Simulation summary

DFT-r2SCAN predicts that Cu2Ga (P-62m) has an average net Bader charge per Cu atom of -0.06 e and an average net Bader charge per Ga atom of 0.12 e.
DFT-r2SCAN gives Ag6Al6Y (Immm) an Y 4d PDOS at EF (states/eV/Y atom) of 0.70, an Ag 4d PDOS at EF (states/eV/Ag atom) of 0.050 and an Al 3p PDOS at EF (states/eV/Al atom) of 0.25.
DFT-r2SCAN gives LiAlB2O5 (C2/c) an elastic modulus c11 of 71.4 GPa, an elastic modulus c12 of 60.6 GPa, an elastic modulus c13 of 36.4 GPa, an elastic modulus c22 of 85.6 GPa, an elastic modulus c23 of 28.1 GPa and an elastic modulus c33 of 154 GPa.
DFT-r2SCAN predicts that Pd5Sn3 (Cmmm) has a width of the energy range where the principal components of Re ε differ in sign of 0.00 eV and an avg. Im ε_inter for λ from 800 to 2500 nm of 27.